Calculated properties

Compound, Case, Functional, Remark, ΔEf w.r.t. 0.25 SrHfO3 + 0.75 SrSnO3 (both perovskite) [meV per formula unit]
Sn-substituted perovskite SrHfO3 (6 Sn on Hf sites per 8 formula units), "single quasi-random supercell, zero stress", HSE06 on r²SCAN+rVV10 geometries, not checked against measurements, -22.7